Tb2GeB2O8 in Pbcn, at 300 K | DFT-r2SCAN | lattice thermal conductivity along the a axis within a single 100 nm grain: 3.9 W m⁻¹ K⁻¹ | b-axis lattice thermal conductivity of a single 100 nm grain: 4.8 W m⁻¹ K⁻¹ | lattice thermal conductivity along the c axis within a single 100 nm grain: 2.8 W m⁻¹ K⁻¹
BaMnSe2 in P2_1/c, at 300 K | r2SCAN+rVV10 | lattice thermal conductivity along the a axis within a single 100 nm grain: 1.2 W m⁻¹ K⁻¹ | b-axis lattice thermal conductivity of a single 100 nm grain: 1.5 W m⁻¹ K⁻¹ | lattice thermal conductivity along the c axis within a single 100 nm grain: 1.2 W m⁻¹ K⁻¹
Sr2CoRhO6 in C2/m, at 300 K | r2SCAN+U (remark: metallic, and in good metals electrons carry most of the heat; the lattice part leaves out scattering by electrons, so may be too high) | lattice thermal conductivity along the a axis within a single 100 nm grain: 3.1 W m⁻¹ K⁻¹ | b-axis lattice thermal conductivity of a single 100 nm grain: 3.1 W m⁻¹ K⁻¹ | lattice thermal conductivity along the c axis within a single 100 nm grain: 2.7 W m⁻¹ K⁻¹
FeGe in C2/m, at 600 K | DFT-r2SCAN (remark: metallic, and in good metals electrons carry most of the heat; the lattice part leaves out scattering by electrons, so may be too high) | lattice thermal conductivity along the a axis within a single 100 nm grain: 1.3 W m⁻¹ K⁻¹ | b-axis lattice thermal conductivity of a single 100 nm grain: 2.4 W m⁻¹ K⁻¹ | lattice thermal conductivity along the c axis within a single 100 nm grain: 2.6 W m⁻¹ K⁻¹
Ba6Sc2Al4O15 in P2/c, at 300 K | DFT-r2SCAN | lattice thermal conductivity along the a axis within a single 100 nm grain: 1.4 W m⁻¹ K⁻¹ | b-axis lattice thermal conductivity of a single 100 nm grain: 1.6 W m⁻¹ K⁻¹ | lattice thermal conductivity along the c axis within a single 100 nm grain: 1.4 W m⁻¹ K⁻¹
calcia in P6_3/mmc, at 600 K | DFT-r2SCAN | lattice thermal conductivity along the a axis within a single 100 nm grain: 9.2 W m⁻¹ K⁻¹ | b-axis lattice thermal conductivity of a single 100 nm grain: 9.2 W m⁻¹ K⁻¹ | lattice thermal conductivity along the c axis within a single 100 nm grain: 20 W m⁻¹ K⁻¹
melilite-type Pr2Be2GeO7, at 600 K | DFT-r2SCAN | lattice thermal conductivity along the a axis within a single 100 nm grain: 2.9 W m⁻¹ K⁻¹ | b-axis lattice thermal conductivity of a single 100 nm grain: 2.9 W m⁻¹ K⁻¹ | lattice thermal conductivity along the c axis within a single 100 nm grain: 2.6 W m⁻¹ K⁻¹
ZnInGaTe4 in I-4, at 600 K | r2SCAN+rVV10 | lattice thermal conductivity along the a axis within a single 100 nm grain: 1.6 W m⁻¹ K⁻¹ | b-axis lattice thermal conductivity of a single 100 nm grain: 1.6 W m⁻¹ K⁻¹ | lattice thermal conductivity along the c axis within a single 100 nm grain: 1.2 W m⁻¹ K⁻¹
PdGeO4 in C2/m, at 600 K | r2SCAN+rVV10 | lattice thermal conductivity along the a axis within a single 100 nm grain: 2.0 W m⁻¹ K⁻¹ | b-axis lattice thermal conductivity of a single 100 nm grain: 24 W m⁻¹ K⁻¹ | lattice thermal conductivity along the c axis within a single 100 nm grain: 24 W m⁻¹ K⁻¹
BiMnS2Br in C2/m, at 300 K | DFT-r2SCAN | lattice thermal conductivity along the a axis within a single 100 nm grain: 0.66 W m⁻¹ K⁻¹ | b-axis lattice thermal conductivity of a single 100 nm grain: 1.5 W m⁻¹ K⁻¹ | lattice thermal conductivity along the c axis within a single 100 nm grain: 0.65 W m⁻¹ K⁻¹
Zn2MnSbO6 in P1, at 600 K | r2SCAN+U | lattice thermal conductivity along the a axis within a single 100 nm grain: 2.7 W m⁻¹ K⁻¹ | b-axis lattice thermal conductivity of a single 100 nm grain: 2.5 W m⁻¹ K⁻¹ | lattice thermal conductivity along the c axis within a single 100 nm grain: 2.6 W m⁻¹ K⁻¹
LaAsO3 in P21/c, at 300 K | DFT-r2SCAN | lattice thermal conductivity along the a axis within a single 100 nm grain: 1.8 W m⁻¹ K⁻¹ | b-axis lattice thermal conductivity of a single 100 nm grain: 2.9 W m⁻¹ K⁻¹ | lattice thermal conductivity along the c axis within a single 100 nm grain: 2.9 W m⁻¹ K⁻¹